Calculated properties

* Si at the Σ5 (310)[001] symmetric tilt grain boundary in fcc Rh, one solute atom per 0.91 nm²: DFT-r2SCAN (remark: this method missed its lab check) segregation energy at the preferred site with respect to the substitutional position in bulk Rh (negative = exothermic) -0.68 eV